Q: What does PET-OMat-S (machine-learned potential) give for Al2InN3 [P3m1, trigonal] (+1% [0001] uniaxial strain)?
A: The volume per atom is 12 Å³/atom.

Task: estimate the HSE result for YNbN2 [R-3m].
Answer: bulk elastic modulus 252 GPa